1. clean Nb(110) surface with adsorbed CH3CO2H, non-dissociative adsorption, θ = 0.81 nm⁻²: r²SCAN+rVV10 (remark: at best metastable, as a reacted form is lower in r2SCAN+rVV10) shortest bond from adsorbate O to surface Nb 2.19 Å, shortest bond from adsorbate C to surface Nb 2.26 Å, largest change in C-O bond length on adsorption 0.208 Å, largest change in C-H bond length on adsorption 0.008 Å, largest change in C-C bond length on adsorption 0.001 Å